Computed values

NbMn₄In (#216) by r2SCAN => volume per atom 14.8 Å^3/atom
Y₂MgC (#194) by r2SCAN => volume per atom 24.0 Å^3/atom